First-principles data

According to DFT (r2SCAN), a neutral Ar interstitial in Cs2NaVI6 in P-3m1 (30-atom cell) has a spin polarisation near the Fermi level of 81.84 %, a net spin moment of the cell of 6 μB and a largest spin moment on one atom of 2.033 μB. According to DFT (PBEsol), a (101)-oriented surface of NdCoAsO in P4/nmm (3.5-Å-thick slab) (remark: doubtful: the run may have ended in a false, metastable or unconverged electronic or spin state) has a spin polarisation near the Fermi level of 81.23 %.